Simulation summary

r²SCAN+rVV10 predicts that LiAsSe2(10-14) (R-3m) has an E_vac − E_VBM of 4.8 eV. Boltzmann equation in r²SCAN+U predicts that MoBO3 (R-3c) (temperature: 300, grain: 20) (remark: without scattering by spins) has a r2SCAN+U BTE lattice thermal conductivity κ_lat at 300 K, averaged over x, y and z of 37.52 W m-1 K-1, a minimum over directions of the lattice thermal conductivity κ_l at 300 K from Boltzmann transport using r2SCAN with a Hubbard U correction of 34.35 W m-1 K-1, a lattice thermal conductivity anisotropy κ_max/κ_min at 300 K (r2SCAN+U, BTE) of 1.14 and a κ_l,avg at T = 300 K and grain size d = 20 nm from r²SCAN+U of 9.1 W m-1 K-1.